Computed values

| Crystal | Space group | System | Method | Remark | Result |
|---|---|---|---|---|---|
| pair of neutral Fe and Rb atoms in vacuum | - | lowest electronic state found, classical scattering by the repulsive part of the potential, by centre-of-mass energy | scalar-relativistic LDA | not checked against measurements | momentum-transfer cross section at 100 eV 3.73 Å²; momentum-transfer cross section at 300 eV 2.36 Å²; momentum-transfer cross section at 1000 eV 1.31 Å²; momentum-transfer cross section at 3000 eV 0.661 Å² |
| F-43m InP containing 6.1×10²⁰ cm⁻³ of S_P defects (3.12% of P sites) | - | periodic array of neutral dopants, at the undoped r2SCAN+rVV10 lattice, no spin-orbit coupling | DFT (r2SCAN) | the same calculation in HSE06 missed its lab check | theoretical energy gap change of the dopant-free host with an equal number of excess electrons in a homogeneous neutralizing background -0.010 eV |
| O-site F dopant in amorphous InGaZnO (In/Ga/Zn = 10/1/1) | - | at an O site originally bonded to In at 2.07 Å, In at 2.10 Å, In at 2.16 Å | HSE06 (relaxed in HSE06) | a learned potential made the glass; not checked against measurements; one site in one model | energy of reaction of ½F2 with the oxygen vacancy of charge 0 to give a filled site of charge +1 (Fermi level at the bottom of the conduction band, negative if energetically favourable) -4.83 eV |
| wurtzite GaN with Ca on 8.33% of the cation sites and Ti on 8.33% of the cation sites | - | (0001) film at +2% biaxial strain, one quasi-random Ga40Ca4Ti4N48 cell, single domain | r2SCAN+rVV10 | this method missed its lab check | effective piezoelectric coefficient d33,f of a clamped film along the film normal 5.32 pm/V |
| gas-phase reaction AlH(CH3)2 → AlH(CH2) + CH4 | - | - | PBE0-D3(BJ) | - | ν‡ (magnitude of the imaginary frequency) 1371 cm⁻¹; C-H bond length in the transition state (breaking bond) 1.649 Å; Al-C bond length in the transition state (breaking bond) 2.178 Å; C···H distance in the TS geometry (bond making) 1.361 Å |
| BH2Cl* dissociation to BH2* + Cl* at the (0001) surface of ruthenium | - | - | RPBE//rev-vdW-DF2 | not checked against measurements | reaction energy at infinite separation of the adsorbed species -0.30 eV |
| pristine β-Ga2O3(010) | - | ligand transfer O* + MoF6 → O-MoF5* + F*, which hands F to a top Ga atom (originally bonded to 3 O), 1.37 nm² cell | RPBE//r2SCAN+rVV10 | not checked against measurements; the surface is metastable, as it has a lower form | energy of the product relative to the separated reactants -0.72 eV |
| amorphous WO3 with 4.1 OH per nm² (a model of tungsten's native oxide) | - | Mo(C6H6)2 adsorbed, 1.46 nm² cell, gas at 10 Pa | transition-state theory on HSE06-D3(BJ)//r2SCAN+rVV10 | not checked against measurements; a structure isn't fully relaxed; an electron probably moves on adsorption; its electronic state is in doubt; may be too low, as electrons probably enter the slab's coarsely sampled conduction band; one patch of a glass that a learned potential made; the adsorbed molecule is an ion | log10 θ_eq of the intact molecule at 250 °C, neglecting reactions -0.4 |
| alpha-Al2O3 | No. 167 | native aluminum interstitial, charge +2, spin 1/2, about C3 symmetry, nucleus: Al with 6 O at 1.91 to 1.99 Å and 1 Al at 2.25 Å, part of the defect, 2.25 Å from the atom with the most spin | hybrid DFT (HSE06) | this charge is never the stable one; the isotropic part lacks core polarization | ²⁷Al Fermi contact coupling A_iso 587 MHz; ²⁷Al dipolar hyperfine coupling b (A_∥ = a_iso + 2b) 28.4 MHz |
| NiAs-type NiBi | - | r2SCAN structure | DFT (PBEsol) | - | average Fermi velocity 7.34 ×10⁵ m/s |
| product complex (PC) for the silylation HfCl4(g) + SiH2Cl2(g) → Hf(SiHCl2)Cl3(g) + HCl(g) | - | singlet | ωB97X-D3(BJ) | - | entropy change from the isolated reactants at 298 K and 1 bar -143.3 J/(mol K); r(Hf–Cl) for the extra bond linking the two reactants 2.71 Å; MBO of the extra Hf–Cl bond between the two reactants 0.38; Hirshfeld group charge Q of the atoms originating from the first reactant -0.08 e |
| scandium-doped Hf0.5Zr0.5O2, antipolar orthorhombic phase (Pbca), 6.25% of cation sites doped, 1.56% of oxygen sites vacant as compensation | - | clamped to the polar phase's (001) plane at -3% biaxial strain, in its own lowest orientation, one quasi-random Hf15Zr15Sc2O63 cell | HSE06 on r2SCAN+rVV10 geometries | not checked against measurements | theoretical E_g (counting any defect levels) 5.1 eV |
| amorphous SiO2 with 4.1 OH/nm² | - | reaction O-H* + Hf(MeCp)2Me(OMe) → O-Hf(MeCp)2(OMe)* + CH4 (Hf(MeCp)2Me(OMe) = methoxo(methyl)bis(methylcyclopentadienyl)hafnium) at a full inhibitor layer of trimethoxy(propyl)silane (bound by Si(nPr)(OMe)3 + H* → SiC5H13O2* + CH4O; 2.8 per nm²), less one molecule per cell,, 1.45 nm² cell | rev-vdW-DF2//r2SCAN+rVV10 | not checked against measurements; an unconfirmed saddle; one patch of a glass that a learned potential made; the slab has a lower form | ΔE_TS (vs. separated reactants) 0.40 eV; activation barrier from the adsorbed state 1.18 eV; change in transition-state energy on inhibition, inhibited minus uninhibited, most favourable site on each surface 1.12 eV |
| Al_Zr–V_O pair at the 180° (010) DW in polar o-phase ZrO2 (Pca2_1) | - | with the tetragonal pattern kept and the polar layers in register, charge +1, defect at (0, 0, 0) and (-0.25, -0.25, 0.25) of the non-polar parent's cell, 3-fold O site, one defect per 54 Å² of wall | HSE06 on r2SCAN+rVV10 geometries | not checked against measurements; uncorrected for its images' field, which can attract the wall | defect energy offset between the two domains, magnitude 0.102 eV |
| amorphous Ta3N5 | - | reaction Ta-N + HF → Ta-F + H-N of one molecule with one Ta-N bond, at one 1.91 Å bond picked as typical, with the attacked Ta bonded to 5 N, and the leaving N to 3 Ta at angles of 118° and 127° to the bond | r2SCAN+rVV10 | this method missed its lab check on reaction energies; a learned potential made the glass; other bonds change too; the search is unsure in glasses with a metal; the molecule splits at another bond first; the attacked bond doesn't fully break | reaction free energy ΔG (T = 25 °C, p = 1 bar for each gas) 0.28 eV; reaction free energy ΔG (T = 400 °C, p = 1 bar for each gas) 0.87 eV; reaction free energy ΔG (T = 900 °C, p = 1 bar for each gas) 1.65 eV |
| calcium-doped wurtzite ZnO (33.3% of cation sites) | - | stress-free, one quasi-random Zn32Ca16O48 cell, uniform polarization reversal through the layered hexagonal structure | r2SCAN+rVV10 | - | V/N_cation at the transition state 25.45 Å3; ratio of lattice constants c/a at the transition state 1.283; theoretical E_g (at the transition state) 2.0 eV |
| SiO2/RuSi(110) interface with a thin melt-quenched SiO2 layer on CsCl-type RuSi | - | layer of 37 atoms per nm², mean of 2 samples, 96 Å² surface cell | LAK + Boltzmann transport | the same calculation in r2SCAN missed its lab check on pure metals; a learned potential made the layer; a wider cell would probably scatter more | fraction of drift momentum lost in surface scattering, 1 - p (0 if specular) 0.546; ⟨Δρ·d⟩ per surface, average over current directions, thick film 17.64 μΩ cm nm; Δρ·d per surface, thick-film limit, I ∥ [001] 15.23 μΩ cm nm; Δρ·d per surface, thick-film limit, I ∥ [1-10] 20.09 μΩ cm nm |
| gas-phase reaction ZrI(NMe2)3 → ZrI(NMe2)2 + NMe2 | - | - | PBE0-D3(BJ) | - | d(Zr-N) to the leaving ligand in the reactant 2.016 Å; overall Wiberg-Mayer bond order between the leaving ligand and the rest of the complex 1.05; relaxed force constant of the breaking bond 310 N/m; Bader charge of the leaving ligand in the reactant -0.54 e; electronic bond dissociation energy without fragment relaxation 406 kJ/mol |
| the reaction COH* → CO* + H* on Al/Ir-terminated IrAl(110) | - | - | harmonic transition-state theory on RPBE//rev-vdW-DF2 | the saddle is mainly another motion than the bond's breaking | log10 of the forward rate coefficient in s⁻¹ at 200 °C 5.0; log10 of the forward rate coefficient in s⁻¹ at 300 °C 6.4; log10 of the forward rate coefficient in s⁻¹ at 400 °C 7.5; log10 of the reverse reaction rate per site in s⁻¹ at unit coverages and 300 °C -9.4 |
| NH2⁻ + PH2 fragmentation channel in DEA to gaseous PH2(NH2) | - | - | r2SCAN-D4//ωB97X-D3(BJ) | not checked against measurements | thermochemical threshold E_th(0 K) 2.42 eV |
| gas-phase reaction Cu(OiPr) → CuH + Me2CO | - | - | ωB97M-V//PBE0-D3(BJ) | not checked against measurements | ΔrH(298 K) 36.9 kJ/mol; G(products) − G(reactants) at 298 K and 1 bar -9 kJ/mol; G(products) − G(reactants) at 500 K and 1 bar -40 kJ/mol; G(products) − G(reactants) at 700 K and 1 bar -70 kJ/mol |
| amorphous In-Ga-Zn oxide (In:Ga:Zn = 1:3:6) | - | Zn atom (neighbours O at 1.93, 1.98, 2.01 and 2.33 Å; nearest metal Zn at 2.73 Å; 3.74 Å from the defect) at an O vacancy (charge +1; the missing O was bonded to 2 Ga and 1 Zn; nearest metals Ga at 1.7 Å, Zn at 2.6 Å, Zn at 3.1 Å, Ga at 3.2 Å and Zn at 3.5 Å) | HSE06 on r2SCAN geometries | a learned potential made the glass; this form is never the stable one in HSE06 | spin-up minus spin-down s-electron count in the atomic PAW sphere 0.003 electrons; p-electron spin moment of the atom within its PAW sphere 0.000 electrons; d spin density integrated over the atom's PAW sphere 0.000 electrons |
| reaction Rh(cod)(Cp)* → Rh(cyclo[CCHCHCHCH])(cod)* + H* on Rh(211) | - | cod: 1,5-cyclooctadiene | rev-vdW-DF2 | - | C-H bond length in the transition state (breaking bond) 1.57 Å; TS imaginary mode frequency with a frozen slab (absolute value) 788 cm⁻¹; net adsorbate charge at the transition state from Bader analysis -0.34 e; ΔZPE‡ (forward) -0.16 eV |
| 4H-SiC(0001), with one H on each top Si atom, after adsorbing 1.0 HCl per nm² | - | 0.98 nm² cell | r2SCAN+rVV10 | a rebuilt layer, which a real surface needn't reach; from a provisional projection; on the hexagonally stacked one of this polytype's two terraces | arithmetic mean of the H-Si ICOHP over added H atoms bonded to 1 Si -6.72 eV; mean ICOBI per H–Si bond, added H with 1 Si neighbours 0.81 |